Calculated properties

Compound  Symmetry  Method  Wavenumber of the strongest IR band [1/cm]  Integrated intensity of the strongest infrared band [km/mol per formula unit]  Total integrated infrared absorption intensity per unit volume [km/mol per Å³]  Strength of the most intense infrared absorption line normalised to the summed strength of all lines [%]  Highest Γ-point phonon frequency without LO–TO splitting [1/cm]
Ag2BeSnSe4  I-4  r2SCAN+rVV10  468  897  9.87  47  468